Calculations on monoclinic Cr2InGaO6 (Pm) with r²SCAN yield a modulus of rigidity (Hill average) of 63.35 GPa, a Hill Young's modulus E_H of 170.0 GPa, a maximum site-projected spin moment of 2.599 Bohr magnetons, a Hill-averaged Poisson ratio of 0.342, an isotropic aggregate V_P of 6.690 km s⁻¹ and a transverse acoustic velocity v_T in polycrystalline form of 3.278 km s⁻¹.
With GFN1-xTB (tight binding), we obtain for tetragonal BAl4As5 (I-4) a modulus of rigidity (Hill average) of 35.49 GPa, a Hill Young's modulus E_H of 92.48 GPa, a C11 of 115.4 GPa, a C12 of 52.76 GPa, a C13 of 63.64 GPa and a C33 of 113.5 GPa.
Calculations on BeCdSn2SbAs3 (Cm) with MACE-MPA-0 (machine-learned potential) yield a modulus of rigidity (Hill average) of 20.06 GPa, a Hill Young's modulus E_H of 53.45 GPa, a maximum phonon frequency at Γ (simulation cell) of 477.5 cm^-1, an E_mix (ref. BeCdSn2As4 and BeCdSn2Sb4, both I-42m) of 8.722 meV/atom, a Hill-averaged Poisson ratio of 0.332 and an isotropic aggregate V_P of 3.844 km s⁻¹.
Calculations on monoclinic CdHg2MgS4 (Cm) with MACE-MPA-0 (machine-learned potential) yield a modulus of rigidity (Hill average) of 15.82 GPa, a Hill Young's modulus E_H of 42.95 GPa, a Hill-averaged Poisson ratio of 0.357, an isotropic aggregate V_P of 3.655 km s⁻¹, a transverse acoustic velocity v_T in polycrystalline form of 1.722 km s⁻¹ and a θ_D from the mean sound velocity of 195.0 K.